bcc Fe (Im3̄m), substitutional lithium impurity, dopant: Li, 12.5% by MS2 (remark: doubtful: the average over energy may be far from the value at the Fermi level itself, and can even change the other way) => electronic density of states near the Fermi level (within about 0.4 eV) 0.695 states/eV per atom, spin polarization P close to the Fermi level 19.92 %
AgAl₃, (100) thin film, slab thickness ca. 10 Å, Miller indices {111} referred to the underlying cubic lattice by LDA => electron work function 4.28 eV
quartz-type GeO₂ (0001) surface, 5.7 Å slab by PBEsol => VBM depth below vacuum 8.14 eV
YSc₃B₈ (P6/mmm) by LDA => electronic density of states near the Fermi level (within about 0.4 eV) 0.312 states/eV per atom
Sc₂InN₃ (100) surface (C2/m), 4.7 Å slab by PET-MAD-S 1.6 (machine-learned potential) => surface energy σ 2.66 J/m^2
Fe₂NiO₃, (001) thin film, ≈13 Å thick, Fe → Cr substitution at the outermost Fe sites by PBE (remark: doubtful) => electron work function 2.73 eV
CoAl₇ (P2/m) by PET-OMat-S (machine-learned potential) => formation enthalpy -0.06 eV atom⁻¹
ScAlN₂ (101̄0) surface (R3̄m), 3.5 Å slab by PET-OMat-S+D3(BJ) (machine-learned potential) => surface energy σ 2.59 J/m^2
Ta5Nb (P2/m), (100) surface, 11.3 Å film by PET-OMat-S (machine-learned potential) => surface energy σ 2.51 J/m^2
Ba2FeNbO6 (P4/mmm) by HSEsol (remark: not the ground state) => max. atomic spin moment ms 4.008 μ_B
Ga₄Se₃S (P3m1), germanium substituting for gallium (site 1 of 4), on 1 of 16 sublattice sites by PBE+D3(BJ) => unit-cell parameter a 3.756 Å, unit-cell parameter c 15.73 Å, mean distance between the dopant and its 4 nearest neighbours 2.533 Å, change in cell volume per atom 0.770 %
IrSi₂ (111) surface (Fm3̄m), 6.6 Å slab by PBEsol => electron work function 5.04 eV
FeAg3 (Pm-3m) by r2SCAN (remark: not the ground state) => calculated band-gap energy 0.00 eV
Bi₂O₂BrCl (Imma), lead substituting for bismuth (site 2 of 2), on 1 of 8 sublattice sites by r2SCAN+rVV10 (remark: doubtful: it includes the strain energy of another functional's geometry) => substitutional energy 1.21 eV
Ac₃In (P6₃/mmc), hafnium substituting for actinium, on 1 of 18 sublattice sites by PBEsol => electronic density of states near the Fermi level (within about 0.4 eV) 1.139 states/eV per atom
fcc Ru (111) surface, 8.7 Å slab by PBE => electronic density of states near the Fermi level (within about 0.2 eV) 1.574 states/eV per atom
NiAl₂O₄ (Fd3̄m) by PBE => max. atomic spin moment ms 1.570 μ_B
Cd3SSeTe (P3m1), Sb substituting for Te, under -1.5% of biaxial strain in the (0001) plane (on the ordered crystal's own axes), 1 in 4 by LDA (remark: doubtful: the moment doesn't fit the electron count, so bands are partly filled on this k-mesh) => total spin moment ms of the cell 0.667 μ_B, max. atomic spin moment ms 0.128 μ_B
Ba₃BAsO₃ (P6₃/mmc), fluorine substituting for oxygen, dopant: F, 16.7% by r2SCAN (remark: doubtful: the moment doesn't fit the electron count, so bands are partly filled on this k-mesh) => calculated width of the largest electronic gap close to EF 1.674 eV, calculated E_gap (HOMO-LUMO) 0.000 eV
Ta₂W₂S₇Se (P3m1), neutral selenium-on-sulfur antisite (site 7 of 7), calculated in a cell of 36 atoms by PBE+D3(BJ) => avg. 1NN radial relaxation around the defect (+ outward, − inward) 0.041 Å, maximum host-atom displacement 0.049 Å
TiW₃Te₆S₂, atomically thin sheet by WC (remark: doubtful) => electron work function 4.76 eV
InGaAl2O6 (R3) by PBE+D3 (remark: doubtful: it includes the strain energy of another functional's geometry) => mixing energy relative to InAlO₃ and GaAlO₃ in the R32 structure 4.865 meV/atom
CdZnO2 (Pmn21), (100) surface, 6.8 Å film by PBEsol => VBM depth below vacuum 5.90 eV
ZrSnTe₄ (P2/m), atomically thin sheet, 2 layers thick by PBE+D3(BJ) => electron work function 5.18 eV